Computed values

Nb2NiRuSn2 in I-42d by r2SCAN => maximum thickness-shear electromechanical coupling coefficient k² 5.6 %, highest e31,f under substrate clamping 1.41 C m⁻², energy harvesting figure of merit in the optimum orientation 6.2 GPa
LiMgPdSn-type TiFeCoAl by r2SCAN => maximum thickness-shear electromechanical coupling coefficient k² 0.2 %, highest e31,f under substrate clamping 0.40 C m⁻², energy harvesting figure of merit in the optimum orientation 0.34 GPa
Ba4SbPO in I4mm by r²SCAN+rVV10 and r²SCAN => maximum thickness-shear electromechanical coupling coefficient k² 0.4 %, highest e31,f under substrate clamping 0.17 C m⁻², energy harvesting figure of merit in the optimum orientation 0.2 GPa
NbRhGe in F-43m by r2SCAN => maximum thickness-shear electromechanical coupling coefficient k² 0.1 %, highest e31,f under substrate clamping 0.13 C m⁻², energy harvesting figure of merit in the optimum orientation 0.06 GPa
Pb3TiO5 in P21 by r2SCAN => maximum thickness-shear electromechanical coupling coefficient k² 2.6 %, highest e31,f under substrate clamping 0.20 C m⁻², energy harvesting figure of merit in the optimum orientation 0.3 GPa
Cu3MgScSe4 in P-43m by r2SCAN => maximum thickness-shear electromechanical coupling coefficient k² 0.5 %, highest e31,f under substrate clamping 0.12 C m⁻², energy harvesting figure of merit in the optimum orientation 0.17 GPa
ZnGa2Te2Se2 in C2 by r²SCAN+rVV10 and r²SCAN => maximum thickness-shear electromechanical coupling coefficient k² 0.5 %, highest e31,f under substrate clamping 0.10 C m⁻², energy harvesting figure of merit in the optimum orientation 0.09 GPa
Mg3BeAl8O16 in P63mc by r2SCAN => maximum thickness-shear electromechanical coupling coefficient k² 0.0 %, highest e31,f under substrate clamping 0.06 C m⁻², energy harvesting figure of merit in the optimum orientation 0.05 GPa